Calculated properties

| Compound | Space group | Method | Remark | Result |
|---|---|---|---|---|
| cubic Ir(110)/cubic ZnS(110) stack | - | r2SCAN+rVV10 | this method failed a lab check: work of separation | ideal work of separation 2.63 J/m2 |
| cubic ZnS(110)/orthorhombic Sb<sub>2</sub>S<sub>3</sub>(100) stack | - | r2SCAN+rVV10 | - | ideal work of separation 0.293 J/m2; shortest interfacial contact distance 2.50 Å; interfacial dipole shift 0.701 eV |
| Hf<sub>5</sub>Zr<sub>3</sub>Ti | No. 193 | r2SCAN meta-GGA | - | bulk modulus K 107 GPa |
| (0001)-oriented Cs<sub>3</sub>ScNb<sub>2</sub>O<sub>8</sub> surface | No. 164 | r2SCAN meta-GGA | may be polar | specific surface energy 0.64 J/m2 |
| Fm-3m Cu(111) on P4/nmm BaHCl(001) | - | r2SCAN+rVV10 | this method failed a lab check: work of separation | ideal work of separation 0.511 J/m2 |
| lutetium borate | No. 144 | r2SCAN meta-GGA | - | ε<sub>misfit</sub> on GaN(0001) (best match with symmetry retained) 0.4 %; area of the smallest interface cell matching the GaN(0001) substrate to within 2% 35 Å²; misfit strain ε on the GaN(0001) substrate (optimal simple match with symmetry preserved) 0.4 %; ε<sub>misfit</sub> on GaN(0001) (best simple lattice match) 0.4 % |
| zinc-blende AlSb(111)B on a hexagonal SrCuAs(0001) substrate, coincidence cell 2 | - | r2SCAN+rVV10 with HSE06 band edges | - | E<sub>v</sub>(AlSb) - E<sub>v</sub>(SrCuAs) -0.471 eV; E<sub>c</sub>(AlSb) - E<sub>c</sub>(SrCuAs) 0.558 eV |
| cubic HfRu(111) on cubic C(111) | - | r2SCAN+rVV10 with HSE06 band edges | this method failed a lab check: a barrier's change between two metals on one substrate | Schottky barrier to the conduction band 4.07 eV; Schottky barrier to the valence band 1.24 eV |
| rhombohedral Ga<sub>2</sub>O<sub>3</sub>(0001)/hexagonal CdS(0001)A stack | - | r2SCAN+rVV10 | - | ideal work of separation 1.33 J/m2; shortest interfacial contact distance 2.31 Å; interfacial dipole shift 0.265 eV |
| cubic SrSe(100)/SiC(110) (F-43m) stack, coincidence cell 2 | - | r2SCAN+rVV10 | - | ideal work of separation 1.33 J/m2; shortest interfacial contact distance 2.57 Å; interfacial dipole shift -2.17 eV |
| Pt(001)–HfSiO<sub>4</sub>(101) interface | - | r2SCAN+rVV10 with HSE06 band edges | - | Schottky barrier to the conduction band 4.29 eV |
| (011)-oriented Zr<sub>3</sub>P surface | No. 62 | r2SCAN meta-GGA | - | specific surface energy 1.89 J/m2 |
| hexagonal LaZn<sub>5</sub>(10-10) on trigonal MgBr<sub>2</sub>(0001), coincidence cell 2 | - | r2SCAN+rVV10 with HSE06 band edges | this method failed a lab check: a barrier's change between two metals on one substrate | Schottky barrier to the conduction band 1.09 eV; Schottky barrier to the valence band 4.37 eV |
| BaSnF₆(112̄0) covered by SrSn₂As₂(0001) | - | r2SCAN+rVV10 | - | shortest interfacial contact distance 3.02 Å; interfacial dipole shift -0.100 eV |
| Zr<sub>3</sub>Te | No. 38 | r2SCAN meta-GGA | the magnetic order is undecided | highest magnetic moment on any atom 0.31 Bohr magnetons; magnetic polarization J 0.00 T; magnitude of the spin polarisation P at the Fermi energy 0.00 %; ferromagnetic stabilization energy relative to the lowest competing magnetic order -3 meV per magnetic atom |
| cubic ZrC(100)/cubic LaCd(110) stack | - | r2SCAN+rVV10 | - | ideal work of separation 2.09 J/m2; shortest interfacial contact distance 2.33 Å; Φ(ZrC) − Φ(LaCd) 0.749 eV |